C14H8S6 (P21/c) by rVV10 (remark: doubtful: the cell isn't fully relaxed) → lowest Γ-point phonon frequency excluding acoustic modes (imaginary reported as negative) 13.45 1/cm